Calculated properties

Within RPBE + harmonic transition-state theory on rescaled rev-vdW-DF2 geometries and vibrations, outward hopping of S atoms at the Al3Sc(111) surface with Al/Sc termination (1.1 S/nm², most stable site at 2.15–4.3 Å depth → most stable site at depth ≤ 2.15 Å) (remark: not checked against measurements; metastable, as a structure with a displaced host atom lies over 1 eV lower; the saddle leads to a state with a displaced host atom) is found to have a lg(k/s⁻¹) at 200 °C of 10.4, a lg(k/s⁻¹) at 300 °C of 10.8 and a lg(k/s⁻¹) at 400 °C of 11.1. Within RPBE + harmonic transition-state theory on rescaled rev-vdW-DF2 geometries and vibrations, outward diffusion of O at the Si-terminated MnP-type RhSi(011) surface (axes b < a < c, 1.3 O atoms/nm², from its most stable site up to 2.15 Å deep to that on the surface) (remark: not checked against measurements) is found to have a lg(k/s⁻¹) at 200 °C of 4.5, a lg(k/s⁻¹) at 300 °C of 6.0 and a lg(k/s⁻¹) at 400 °C of 7.0. The reaction Si-CH3 + HF → Si-F + CH4 of one molecule with one Si-CH3 bond in hydrogenated amorphous silicon carbide (SiC:H) with 42% H (modelled as Si40C44H60) (at one 1.88 Å bond picked for a low transition state, with the attacked Si bonded to 2 C and 2 Si, and the leaving C to 3 H and 1 Si at angles of 108°, 109° and 114° to the bond) was studied in transition-state theory on r²SCAN+rVV10 (remark: not checked against measurements; the glass is a bond-switching model; may be several orders of magnitude too high; no tunnelling or back reaction), where its log10(k/s⁻¹) at 25 °C, with the molecule already next to the bond equals -10.4 and its log10 of the reaction rate per bond in s⁻¹ at 25 °C, in equilibrium with the gas at 1 bar equals -13.5. Within transition-state theory on ωB97M-V//PBE0-D3(BJ) with Lindemann falloff, the gas-phase reaction AlHBr2 → AlBr + HBr (remark: this method missed its lab check on main-group rates) is found to have a log10 of the rate constant in s⁻¹ at 300 °C in 100 Pa of N2 of -12.6. oxygen in-diffusion at Nb(110) (1.6 O nm⁻², initial state: lowest-energy site ≤ 2.15 Å deep, final state: lowest-energy site 2.15–4.3 Å deep) was studied in rev-vdW-DF2 + harmonic transition-state theory, where its lg(k/s⁻¹) at 200 °C equals 3.2, its lg(k/s⁻¹) at 300 °C equals 4.9 and its lg(k/s⁻¹) at 400 °C equals 6.1. the gas-phase reaction CH3NCHC(CH2)OH → CH3NCHCCH + H2O was studied in transition-state theory on PBE0-D3(BJ) with Lindemann falloff (remark: the same calculation in ωB97M-V missed its lab check on main-group rates), where its log10 of the rate constant in s⁻¹ at 300 °C in 100 Pa of N2 equals -17.5. the gas-phase reaction CH2CHCHCCH2 → CH2CCHCCH + H2 was studied in transition-state theory on ωB97M-V//PBE0-D3(BJ) with Lindemann falloff (remark: this method missed its lab check on main-group rates), where its log10 of the rate constant in s⁻¹ at 300 °C in 100 Pa of N2 equals -19.6. nitrogen outdiffusion at the molybdenum (110) surface (surface coverage of 5.3 N atoms per nm², 3 per supercell, most weakly adsorbed atom going from its most favorable site no deeper than 2.15 Å to its most favorable surface site, the rest left on the surface) was studied in RPBE + harmonic transition-state theory on rescaled rev-vdW-DF2 geometries and vibrations (remark: not checked against measurements), where its lg(k/s⁻¹) at 200 °C equals 5.0, its lg(k/s⁻¹) at 300 °C equals 6.4 and its lg(k/s⁻¹) at 400 °C equals 7.4. Within transition-state theory on r²SCAN+rVV10, the reaction Si-CH3 + H2 → Si-H + CH4 of one molecule with one Si-CH3 bond in methylated silica glass (SiCOH) with three Si atoms for every two methyl groups (simulation cell Si27C18O45H54) (scission of a representative 1.83 Å bond, with 3 O and 1 C around the attacked silicon and 3 H and 1 Si around the leaving carbon, whose other bonds lie 109°, 111° and 112° from it) (remark: not checked against measurements; the glass is a bond-switching model; other bonds change too; may be several orders of magnitude too high; no tunnelling or back reaction) is found to have a log10(k/s⁻¹) at 25 °C, with the molecule already next to the bond of -41.0 and a log10 of the reaction rate per bond in s⁻¹ at 25 °C, in equilibrium with the gas at 1 bar of -44.9. the gas-phase reaction AlH2(iPr-amd) → AlH(CH3CH(CH3)NC(CH2)NCH(CH3)CH3) + H2 (iPr-amd: N,N'-diisopropylacetamidinate) was studied in transition-state theory on r²SCAN-D4//PBE0-D3(BJ) with Lindemann falloff (remark: the same calculation in ωB97M-V missed its lab check on main-group rates), where its log10 of the rate constant in s⁻¹ at 300 °C in 100 Pa of N2 equals -6.4. Within transition-state theory on r²SCAN+rVV10, the reaction Ti-O + H2 → Ti-H + H-O of one molecule with one Ti-O bond in amorphous TiO2 (at one 1.92 Å bond picked as typical, with the attacked Ti bonded to 6 O, and the leaving O to 3 Ti at angles of 102° and 160° to the bond) (remark: not checked against measurements; a learned potential made the glass; the search is unsure in glasses with a metal; reducing the cations instead may be far more favourable; the attacked bond doesn't fully break; no tunnelling or back reaction) is found to have a log10(k/s⁻¹) at 400 °C, with the molecule already next to the bond of -1.4, a log10 of the reaction rate per bond in s⁻¹ at 400 °C, in equilibrium with the gas at 1 bar of -10.6, a log10(k/s⁻¹) at 900 °C, with the molecule already next to the bond of 4.3 and a log10 of the reaction rate per bond in s⁻¹ at 900 °C, in equilibrium with the gas at 1 bar of -3.5. Within transition-state theory on ωB97M(2)//PBE0-D3(BJ) with Lindemann falloff, the gas-phase reaction Al(CH3CH(CH2)CH3)2Cl → AlH(CH3CH(CH2)CH3)Cl + CH3C(CH2)CH3 (remark: the same calculation in ωB97M-V missed its lab check on main-group rates) is found to have a log10 of the rate constant in s⁻¹ at 300 °C in 100 Pa of N2 of 2.0. Within transition-state theory on ωB97M(2)//PBE0-D3(BJ) with Lindemann falloff, the gas-phase reaction Al(C2H5)2(EtCp) → Al(cyclo[C(CH2CH2)CHCHCHCH])(C2H5) + C2H6 (remark: the same calculation in ωB97M-V missed its lab check on main-group rates) is found to have a log10 of the rate constant in s⁻¹ at 300 °C in 100 Pa of N2 of -6.8. the gas-phase reaction Al(C2H5)2Br → AlH(C2H5)Br + C2H4 was studied in transition-state theory on CCSD(T)//PBE0-D3(BJ) with Lindemann falloff (remark: the same calculation in ωB97M-V missed its lab check on main-group rates), where its log10 of the rate constant in s⁻¹ at 300 °C in 100 Pa of N2 equals -0.2. Within RPBE + harmonic transition-state theory on rescaled rev-vdW-DF2 geometries and vibrations, inward diffusion of H at the Si-terminated C54-TiSi2(111) surface (axes a < b < c, 1.5 H atoms/nm², from its most stable site up to 2.15 Å deep to that 2.15 to 4.3 Å deep, no tunneling) (remark: not checked against measurements; the clean surface is partly reconstructed) is found to have a lg(k/s⁻¹) at 200 °C of 8.5, a lg(k/s⁻¹) at 300 °C of 9.4 and a lg(k/s⁻¹) at 400 °C of 10.0. the gas-phase reaction Al(CH3CH(CH3)O)(C2H5)2 → AlH(CH3CH(CH3)O)(C2H5) + C2H4 was studied in transition-state theory on r²SCAN-D4//PBE0-D3(BJ) with Lindemann falloff (remark: the same calculation in ωB97M-V missed its lab check on main-group rates), where its log10 of the rate constant in s⁻¹ at 300 °C in 100 Pa of N2 equals 0.3. boron in-diffusion at Ta(110) (starting at the energetically preferred surface site and ending at the preferred site in the first 2.15 Å below the surface, 1.6 B atoms/nm²) was studied in RPBE + harmonic transition-state theory on rescaled rev-vdW-DF2 geometries and vibrations (remark: not checked against measurements), where its lg(k/s⁻¹) at 200 °C equals 2.3, its lg(k/s⁻¹) at 300 °C equals 4.2 and its lg(k/s⁻¹) at 400 °C equals 5.5. Within transition-state theory on ωB97M-V//PBE0-D3(BJ) with Lindemann falloff, the gas-phase reaction Al(N(CH3)2)(CH3)2 → AlH(CH3)2 + CH3NCH2 (remark: this method missed its lab check on main-group rates; the saddle lies below the separated products) is found to have a log10 of the rate constant in s⁻¹ at 300 °C in 100 Pa of N2 of -1.9. The reaction Mg-O + H2O → Mg-OH + H-O of one molecule with one Mg-O bond in a-MgAl2O4 (single typical site, bond length 2.2 Å, first shell of target Mg: 5 O, of leaving O: 2 Al and 2 Mg, angles to the bond at O: 90°, 95°, 106°) was studied in transition-state theory on r²SCAN+rVV10 (remark: not checked against measurements; a learned potential made the glass; other bonds change too; may be several orders of magnitude too high; the search is unsure in glasses with a metal; no tunnelling or back reaction), where its log10(k/s⁻¹) at 25 °C, with the molecule already next to the bond equals 8.6 and its log10 of the reaction rate per bond in s⁻¹ at 25 °C, in equilibrium with the gas at 1 bar equals -15.8. Within transition-state theory on r²SCAN+rVV10, the reaction Si-O + HBr → Si-Br + H-O of one molecule with one Si-O bond in Si32C16O48H32 supercell representing OSG (SiCOH) with one CH2 bridge per three oxygen bridges (for one representative 1.6 Å Si–O bond, attacked Si coordinated by 4 O, leaving O by 2 Si, Si–O–Si angle 158°) (remark: not checked against measurements; the glass is a bond-switching model; may be several orders of magnitude too high; the attacked bond doesn't fully break; no tunnelling or back reaction) is found to have a log10(k/s⁻¹) at 25 °C, with the molecule already next to the bond of -23.1 and a log10 of the reaction rate per bond in s⁻¹ at 25 °C, in equilibrium with the gas at 1 bar of -24.3. Within rev-vdW-DF2 + harmonic transition-state theory, carbon outdiffusion at the rhodium (110) surface (1.6 C/nm², most stable site at 2.15–4.3 Å depth → most stable site at depth ≤ 2.15 Å) is found to have a lg(k/s⁻¹) at 200 °C of -3.9, a lg(k/s⁻¹) at 300 °C of -0.9 and a lg(k/s⁻¹) at 400 °C of 1.1. Within transition-state theory on CCSD(T)//PBE0-D3(BJ) with Lindemann falloff, the gas-phase reaction Al(N(CH3)2)2Cp → Al(CH3NCH2)Cp + HN(CH3)2 (remark: the same calculation in ωB97M-V missed its lab check on main-group rates; the saddle lies below the separated products) is found to have a log10 of the rate constant in s⁻¹ at 300 °C in 100 Pa of N2 of -7.1. Within transition-state theory on r²SCAN+rVV10, the reaction B-C + H2O → B-OH + H-C of one molecule with one B-C bond in SiBCN glass (H atomic fraction 8%, model stoichiometry Si28B24N54C8H10) (for a representative 1.6 Å bond between the B under attack (bound to 2 N, 1 C) and the leaving-group C (bound to 4 B, at 108°, 118° and 119° to the bond)) (remark: not checked against measurements; the glass is a bond-switching model; this glass's gap and easiest reactions may be those of defects; may be several orders of magnitude too high; no tunnelling or back reaction) is found to have a log10(k/s⁻¹) at 25 °C, with the molecule already next to the bond of -13.8 and a log10 of the reaction rate per bond in s⁻¹ at 25 °C, in equilibrium with the gas at 1 bar of -13.9. the gas-phase reaction SiH2F2 → SiF2 + H2 was studied in transition-state theory on ωB97M-V//PBE0-D3(BJ) with Lindemann falloff (remark: this method missed its lab check on main-group rates), where its log10 of the rate constant in s⁻¹ at 300 °C in 100 Pa of N2 equals -19.1.